DFT results

4H-SiC in P63mc, C interstitial adjacent to a C interstitial (C_i–C_i), 4H polytype, charge +1, spin 1/2, about Cs symmetry, nucleus: C with 1 C at 1.39 Å and 3 Si at 1.88 to 1.89 Å, 1.39 Å from the atom with the most spin
functional: HSE06
isotropic ¹³C hyperfine coupling constant: 0.42 MHz
dipolar ¹³C hyperfine coupling constant T (A∥ = a_iso + 2T): 11.1 MHz
net unpaired spin inside the atomic Voronoi polyhedron: 0.098 electrons
s-projected spin magnetization within the atom's PAW sphere: 0.002 electrons
p-orbital spin population in the atom's PAW sphere: 0.055 electrons

monoclinic ZrO2, C-on-O substitution (CO), charge -1, spin 1/2, on the O site with 4 Zr at a mean 2.21 Å, about C1 symmetry, nucleus: C with 4 Zr at 2.17 to 2.28 Å, part of the defect and with the most spin
functional: r2SCAN on HSE06 geometries
remark: this charge is never the stable one; in a test radical the isotropic part was over 25% off the all-electron value
isotropic ¹³C hyperfine coupling constant: 72.8 MHz
dipolar ¹³C hyperfine coupling constant T (A∥ = a_iso + 2T): 59.5 MHz